DFT results

With r²SCAN+rVV10, we obtain for InReS₃ (P1̄, #2) a volume of 21.8 Å³ per atom.
Calculations on Ca2SnTcO6 (P21/c) with HSE yield a theoretical minimum direct energy gap of 3.09 eV, a mass per unit volume of 5.47 g/cc and an energy above the convex hull of competing phases of 9 meV per atom.
Calculations on Ir₂SnGe (Pmmn, #59) with r²SCAN yield a ΔEf of -0.31 eV per atom.
Calculations on Tl₂CuFeGa₂Te₆ (P4̄m2, #115) with r²SCAN+rVV10 yield a mass per unit volume of 6.69 g/cc, an energy above the convex hull of competing phases of 66 meV per atom and an atomisation energy per atom of 3.18 eV per atom.
With r²SCAN+rVV10, we obtain for CaBi(PO₄)Cl₂ (C2, #5) a theoretical band gap of 3.49 eV.
With r²SCAN, we obtain for CaFe₂O₄ (R3̄m, #166) an E(trial's own order) − E(lowest order found, collinear or not) of 9.3 meV per magnetic atom, a non-collinear energy gain ΔE at fixed cell and atomic positions of 15.6 meV per magnetic atom, an angle between the nearest non-collinear spins of 121 °, an E(lowest collinear) − E(noncollinear) of 9.3 meV per magnetic atom, a noncoplanar energy gain ΔE vs. the lowest collinear or coplanar spin arrangement of 0.0 meV per magnetic atom and a stabilization energy of the lowest collinear or noncollinear state relative to the ferromagnet of 193 meV per magnetic atom.
Calculations on MgSi (Cmcm, #63) (without spin polarization) with r²SCAN yield a mass per unit volume of 2.05 g/cc, an atomisation energy per atom of 3.07 eV per atom and a density of states at the Fermi level of 0.191 per eV per atom.
With r²SCAN+rVV10, we obtain for Y₂Co₂Se₅ (P1̄, #2) a maximum local magnetic moment of 1.90 μ_B, a magnetization of 0.00 T and an absolute spin polarisation at the Fermi level of 0.00 %.
With PET-MAD, harmonic, on a structure that the potential relaxed and DFT didn't, we obtain for Ba2Sr2BeO5 (C2/m) a lowest zone-center optical phonon frequency (MLIP, imaginary shown as negative) of -18 cm^-1, a highest Γ-point phonon frequency without LO-TO splitting (machine-learning potential) of 771 cm^-1, a MLIP-predicted frequency of the softest cell-doubling mode (negative for an unstable mode) of -18 cm^-1, a largest imaginary phonon frequency from a machine-learning potential (given as negative, 0 if none) of -18 cm^-1 and a highest phonon frequency from a machine-learned interatomic potential of 801 cm^-1.
As measured, BeO (P63mc) has a shear modulus of 165 GPa (293 K, polycrystal average from single-crystal data) and a Young's modulus of 350 GPa (ceramic, 99.5% pure). With r²SCAN+rVV10, we obtain for zinc-blende BeO a G of 166 GPa and an elastic modulus (E) of 401 GPa.
Calculations on L21 Mn₂TiSi with r²SCAN yield a net magnetization of 0.50 Bohr magnetons per atom.
With r²SCAN+U+rVV10, we obtain for CoSbO₃ (Pca2₁, #29) a net magnetization of 0.00 Bohr magnetons per atom.
Calculations on Sc₁₀Ti₁₃N₂₇ (Cm, #8) with r²SCAN yield a volume of 11.0 Å³ per atom.
With r²SCAN+U, we obtain for CuFe₂O₂F₄ (P4₂/mnm, #136) a volume of 10.9 Å³ per atom.
With r²SCAN, we obtain for Fe9B (P63/mmc) a theoretical band gap of 0.00 eV.
With r²SCAN, we obtain for VRh (P4/mmm) a net magnetization of 0.00 Bohr magnetons per atom.
Calculations on PmScSiO5 (P-1) with r²SCAN+rVV10 yield a mass per unit volume of 5.07 g/cc and an energy above the convex hull of competing phases of 0 meV per atom.
Calculations on BaLaYMnO₆ (Cmcm, #63) with r²SCAN+U yield a theoretical minimum direct energy gap of 1.65 eV.
With r²SCAN+rVV10, we obtain for YC (Pbam, #55) (remark: the magnetic order is undecided) a maximum local magnetic moment of 0.02 μ_B, a magnetization of 0.01 T and an absolute spin polarisation at the Fermi level of 10 %.
With r²SCAN, we obtain for PaOs₃B (P6₃/mmc, #194) a mass per unit volume of 18.07 g/cc, an energy above the convex hull of competing phases of 115 meV per atom, an atomisation energy per atom of 7.70 eV per atom and a density of states at the Fermi level of 0.34 per eV per atom.
With r²SCAN, we obtain for IrV₂O₆ (P321, #150) a maximum local magnetic moment of 0.66 μ_B, a magnetization of 0.13 T, an absolute spin polarisation at the Fermi level of 100 % and an energy of the lowest non-ferromagnetic order relative to the ferromagnetic state of 20 meV per magnetic atom.
With r²SCAN, we obtain for HgZnI₂ (I4̄m2, #119) a theoretical band gap of 2.81 eV.
With r²SCAN, we obtain for Ru₂CuSn (Pbcm, #57) a mass per unit volume of 10.74 g/cc, an energy above the convex hull of competing phases of 189 meV per atom, an atomisation energy per atom of 4.81 eV per atom and a density of states at the Fermi level of 0.90 per eV per atom.
With r²SCAN, we obtain for MnAl₃ (I4/mmm, #139) a maximum local magnetic moment of 2.91 μ_B, a magnetization of 0.00 T, an absolute spin polarisation at the Fermi level of 0.00 % and an energy of the lowest non-ferromagnetic order relative to the ferromagnetic state of -40.9 meV per magnetic atom.